ωB97M-V/SMD//B3LYP-D4 run on cleavage of the In–Sb bond by HCl in water for the In(OH)2(H2O)-SbH2 cluster model of InSb, microsolvated by 3 additional H2O, c(preassociated etchant) = 1 mol/L, entering ligand first adds to the metal center (remark: this method missed its lab check; the vibrations don't confirm a saddle; includes the metal's uptake of water; the metal may hold too few waters) finished: electronic energy of the third transition state relative to the separated reactants (In-Sb breaks) = -53.4 kJ/mol